Simulation summary

With PBEsol, we obtain for the (010) surface of Cs2TeO2F4 [C2/m, #12] (thickness t = 12.5 Å) an electron affinity of 3.19 eV.